{"formula": "LaBi3S6", "sg": "P21/m", "xc": "r2SCAN+rVV10", "density [g/cm^3]": 6.13, "energy above the convex hull of competing phases [meV/atom]": 3, "cohesive energy per atom [eV per atom]": 4.01}
{"formula": "ErTiP", "sg": "P4/nmm", "xc": "r²SCAN", "density [g/cm^3]": 7.43, "energy above the convex hull of competing phases [meV/atom]": 8, "DOS at the Fermi level [per eV per atom]": 0.55}
{"formula": "TmPdSn", "sg": "P-62m", "xc": "r²SCAN", "density [g/cm^3]": 10.38, "energy above the convex hull of competing phases [meV/atom]": -104, "DOS at the Fermi level [per eV per atom]": 0.33}
{"formula": "Ba2NiZn", "sg": "Amm2", "xc": "r²SCAN", "density [g/cm^3]": 4.77, "energy above the convex hull of competing phases [meV/atom]": 80, "cohesive energy per atom [eV per atom]": 2.60, "DOS at the Fermi level [per eV per atom]": 0.69}
{"formula": "ZrPtGe", "sg": "Pnma", "case": "nonmagnetic calculation", "xc": "HSE", "density [g/cm^3]": 11.69}
{"formula": "YMgIn", "sg": "P-62m", "xc": "r2SCAN+rVV10", "density [g/cm^3]": 5.02, "energy above the convex hull of competing phases [meV/atom]": -85, "cohesive energy per atom [eV per atom]": 3.46, "DOS at the Fermi level [per eV per atom]": 0.13}
{"formula": "Ra5Bi2O2", "sg": "P4/mmm", "xc": "r2SCAN+rVV10", "density [g/cm^3]": 7.88, "energy above the convex hull of competing phases [meV/atom]": 41, "cohesive energy per atom [eV per atom]": 3.89}
{"formula": "NbRh4In3", "sg": "I4/mmm", "xc": "r²SCAN", "density [g/cm^3]": 10.78, "energy above the convex hull of competing phases [meV/atom]": -10, "cohesive energy per atom [eV per atom]": 4.94, "DOS at the Fermi level [per eV per atom]": 0.21}
{"formula": "Na3ScCl6", "sg": "P2_1/c", "xc": "r2SCAN+rVV10", "density [g/cm^3]": 2.37, "energy above the convex hull of competing phases [meV/atom]": -5, "cohesive energy per atom [eV per atom]": 3.85}
{"formula": "barium selenate", "sg": "Pnma", "xc": "r²SCAN", "density [g/cm^3]": 4.90, "energy above the convex hull of competing phases [meV/atom]": -149, "cohesive energy per atom [eV per atom]": 4.53}
{"formula": "MgCuP", "sg": "F-43m", "xc": "r²SCAN", "density [g/cm^3]": 4.26, "energy above the convex hull of competing phases [meV/atom]": 112, "cohesive energy per atom [eV per atom]": 3.40}
{"formula": "CaRh2O4", "sg": "Pnma", "xc": "r2SCAN+rVV10", "density [g/cm^3]": 6.86, "energy above the convex hull of competing phases [meV/atom]": -53, "cohesive energy per atom [eV per atom]": 5.32}